Simulation summary

crystal & symmetry & system & measured & theory & energy of formation [eV per atom] \\
\hline
AuCrS2 & P63/mmc & - & - & r2SCAN & -0.76 \\
ZrO(CO3) & P21/c, No. 14 & - & - & r2SCAN & -2.50 \\
Zr3Al & P42/n, No. 86 & nonmagnetic calculation & - & r2SCAN & -0.21 \\
CaF2 & I41/amd, No. 141 & - & CaF2 (Fm-3m): formation enthalpy -1220 kJ/mol, or -4.215 eV/atom (298 K) & r2SCAN & -4.13 \\
BaLa2Ga2As4 & C2/c, No. 15 & - & - & r2SCAN & -1.17 \\
Ca4HfAs4 & P-3, No. 147 & - & - & r2SCAN & -1.28 \\
V2SiSe5 & Cm, No. 8 & - & - & r2SCAN+rVV10 & -0.78 \\
NbMoMn3P5 & Pmc21 & no spin & - & r2SCAN+rVV10 & -0.58 \\